HfSe2 in R-3m, No. 166
functional: r²SCAN+rVV10
Hf–Se nearest-neighbor distance: 2.67 Å

RbSc(SeO3)2 in P63mc
functional: r2SCAN meta-GGA
Se–O nearest-neighbor distance: 1.69 Å
Sc–O nearest-neighbor distance: 2.09 Å
Rb–O nearest-neighbor distance: 3.03 Å

Mg4IrPdSi2 in P-6m2, No. 187
functional: r2SCAN meta-GGA
Ir–Si nearest-neighbor distance: 2.44 Å
Pd–Si nearest-neighbor distance: 2.44 Å
shortest Mg–Mg distance: 2.80 Å
Mg–Pd nearest-neighbor distance: 2.84 Å

CaVTeO6 in P-31c, No. 163
functional: r2SCAN meta-GGA
Te–O nearest-neighbor distance: 1.93 Å
V–O nearest-neighbor distance: 1.94 Å
Ca–O nearest-neighbor distance: 2.40 Å

TlGaTe2 in I4/mcm
functional: r²SCAN+rVV10
Ga–Te nearest-neighbor distance: 2.65 Å
shortest Tl–Tl distance: 3.42 Å

2H-LaBr2
functional: r²SCAN+rVV10
La–Br nearest-neighbor distance: 3.05 Å

KMnBr3 in Pnma, No. 62
functional: r²SCAN+U+rVV10
Mn–Br nearest-neighbor distance: 2.58 Å
K–Br nearest-neighbor distance: 3.33 Å

NbMoO4 in Cmmm
functional: r²SCAN+U
Nb–O nearest-neighbor distance: 1.96 Å
Mo–O nearest-neighbor distance: 2.11 Å

Mg3MnN4 in Pmn2_1, No. 31
functional: r2SCAN meta-GGA
Mn–N nearest-neighbor distance: 1.71 Å
Mg–N nearest-neighbor distance: 2.03 Å

Ag2MgO4 in I41/a
functional: r2SCAN meta-GGA
Ag–O nearest-neighbor distance: 1.99 Å
Mg–O nearest-neighbor distance: 2.15 Å

Sr2SmSbO6 in P21/c
functional: r2SCAN meta-GGA
Sb–O nearest-neighbor distance: 1.99 Å
Sm–O nearest-neighbor distance: 2.29 Å
Sr–O nearest-neighbor distance: 2.53 Å

BaMgCoF6 in C2/c, No. 15
functional: r²SCAN+U
Mg–F nearest-neighbor distance: 1.99 Å
Co–F nearest-neighbor distance: 2.04 Å
Ba–F nearest-neighbor distance: 2.61 Å